Q: What does DFT-LDA give for Cu2NiS8Ti3 [#166] (biaxially strained by -1.6% in the (0001) plane)?
A: The DOS within ~0.4 eV of E_F is 0.481 states/eV per atom and the maximum site-projected spin moment is 0.001 μB.